Simulation summary

We ran HISS on the (010) face of Zr3C2O (C2/m) (14.7 Å thick) and found that its calculated band gap is 0.0 eV.
We ran HSE06 on Pd2FeSeS (Ima2) and found that its calculated band gap is 0.0 eV.
We ran HSE06 on the (110) face of HfNH (F-43m) (5.2 Å thick) and found that its calculated band gap is 2.2 eV.
When the (010) face of InCu2Au3 (Cmmm) (6.5 Å thick) is calculated with HSE06, the calculated band gap is 0.0 eV.
When the (101) face of Ga2MoNb2 (P4/mbm) (6.2 Å thick) is calculated with HISS, the calculated band gap is 0.0 eV.
When the (10-10) face of InPtTh (P-62m) (19.5 Å thick) is calculated with HSE06, the calculated band gap is 0.0 eV.
We ran HSE06 on the (11-20) surface of Ru5Pt (P-6m2) (8.1 Å film) and found that its calculated band gap is 0.0 eV.
We ran HISS on the (11-20) face of Pt2YSrP2 (P-3m1) (4.1 Å thick) and found that its calculated band gap is 0.0 eV.
We ran PBEsol on the (10-10) face of NiRbBr3 (P63/mmc) (12.5 Å thick) (remark: not the ground state) and found that its calculated band gap is 0.6 eV.
We ran optB88-vdW on InGaSTe (R3m) and found that its calculated band gap is 0.6 eV.
When the (001) face of Fe3C-type Pt3Si (5.5 Å thick) is calculated with HSE06, the calculated band gap is 0.0 eV.
We ran HSE12 on the (11-20) face of NbTa2VC4 (R-3m) (7.7 Å thick) and found that its calculated band gap is 0.0 eV.
We ran HSE06 on the (010) face of Cd2STe (Pmc21) (22.5 Å thick) and found that its calculated band gap is 1.4 eV.
We ran r2SCAN on the (010) face of Cd2PbSeTe2 (Cm) (9.0 Å thick) and found that its calculated band gap is 1.7 eV.
We ran HSE06 on Al2VTi (I4/mmm) and found that its calculated band gap is 0.0 eV.
We ran PBEsol on InGa5Al2As8 (C2) and found that its calculated band gap is 0.6 eV.
When the (100) face of In4S3Se3 (C2) (9.8 Å thick) is calculated with PBEsol, the calculated band gap is 0.8 eV.
When a slab model of the (110) surface of CuAu2Ta (≈8-Å-thick layer) is calculated with HSE06, the calculated band gap is 0.0 eV.
When the (110) face of WZrO4 (I41/amd) (7.0 Å thick) is calculated with HSE06, the calculated band gap is 0.0 eV.
When FeAl2V (Fmmm) is calculated with PBEsol+DMFT, the calculated band gap is 0.0 eV.
We ran r2SCAN on the (110) face of Ni2PtRh (P4mm) (3.8 Å thick) and found that its calculated band gap is 0.0 eV.
When the (010) face of La6GeTe5 (C2/m) (20.2 Å thick) is calculated with HSE06, the calculated band gap is 0.0 eV.
When the (110) surface of RhCu4Al5 (P4/m) (18.6 Å film) is calculated with r2SCAN, the calculated band gap is 0.0 eV.
When the (001) face of RuMo5Nb6 (Immm) (6.8 Å thick) is calculated with HISS, the calculated band gap is 0.0 eV.